According to harmonic transition-state theory on RPBE//rev-vdW-DF2, the splitting of surface-bound BH into adsorbed boron and hydrogen atoms on Mo(111) has a log₁₀ of the forward rate constant kf (s⁻¹) at 200 °C of 7.6, a log₁₀ of the forward rate constant kf (s⁻¹) at 300 °C of 8.5, a log₁₀ of the forward rate constant kf (s⁻¹) at 400 °C of 9.0 and a log10 of the reverse rate coefficient in s⁻¹ per surface site at 300 °C, for unit coverages of the reacting species of 8.4. According to harmonic transition-state theory on optB88-vdW//rev-vdW-DF2, AlF3(ads) → AlF2(ads) + F(ads) on Al-terminated Al3Ti(110) (remark: the same calculation in rev-vdW-DF2 missed its lab check on barriers) has a log₁₀ of the forward rate constant kf (s⁻¹) at 200 °C of 6.0, a log₁₀ of the forward rate constant kf (s⁻¹) at 300 °C of 7.2, a log₁₀ of the forward rate constant kf (s⁻¹) at 400 °C of 8.1, a log10 of the reverse rate coefficient in s⁻¹ per surface site at 300 °C, for unit coverages of the reacting species of 11.4 and a log10 of the reaction probability per incident gas molecule at 300 °C of 0.0. According to harmonic transition-state theory on rev-vdW-DF2, the surface step NiCl* + H* → Ni* + HCl* on the Ni(111) surface (remark: this method missed its lab check on barriers; probably too high; only an estimate, as no saddle converged) has a log10 of the forward rate constant in s⁻¹ at 200 °C, per site at unit coverages of -3.3, a log10 of the forward rate constant in s⁻¹ at 300 °C, per site at unit coverages of 0.1 and a log10 of the forward rate constant in s⁻¹ at 400 °C, per site at unit coverages of 2.4. According to harmonic transition-state theory on r2SCAN+rVV10//rev-vdW-DF2, CH2CCHC* → CH2C* + CHC* on Ir(111) (remark: the same calculation in rev-vdW-DF2 missed its lab check on barriers) has a log₁₀ of the forward rate constant kf (s⁻¹) at 200 °C of -1.5, a log₁₀ of the forward rate constant kf (s⁻¹) at 300 °C of 1.2, a log₁₀ of the forward rate constant kf (s⁻¹) at 400 °C of 3.1 and a log10 of the reverse rate coefficient in s⁻¹ per surface site at 300 °C, for unit coverages of the reacting species of 1.6.